DFT results

With CCSD(T)//ωB97X-D3(BJ), we obtain for the gas-phase dissociative electron attachment e⁻ + Et2S2 → CH3CH2S⁻ + CH3CH2S (parent molecule: diethyl disulfide) (remark: not checked against measurements) a thermochemical threshold energy at 0 K of 0.86 eV.